First-principles data

r²SCAN run on Na2BeGeO4 [Pc], no spin finished: calculated E_g = 4.62 eV
r²SCAN+U run on SrNi3O6 [R-3c, no. 167] finished: calculated E_g = 1.06 eV
r²SCAN run on KCaCo2N2 [P-4m2, no. 115] finished: max. atomic moment = 1.69 Bohr magnetons, μ_0M = 0.00 T, abs((N_↑ − N_↓)/(N_↑ + N_↓)) at E_F = 0.0 %, E(lowest non-FM order) − E(FM) = -326 meV per magnetic atom
r²SCAN run on Ag3F8 [P-1] finished: net spin moment = 0.00 μB/atom
r²SCAN run on ErMoAl4Ge2 [R-3m, no. 166] (remark: 4f moments left out) finished: net spin moment = 0.00 μB/atom
HSEsol run on Cu2CdHfTe4 [P-42m] finished: V/N = 29.3 Å³ per atom
PBEsol run on BaAlBO4 [R3, no. 146] finished: net spin moment = 0.00 μB/atom
r²SCAN run on Li2GeVO5 [P4/nmm, no. 129] finished: ρ = 3.78 g/cm³, energy relative to competing phases = 6 meV/atom, cohesive energy (E_coh) = 5.19 eV per atom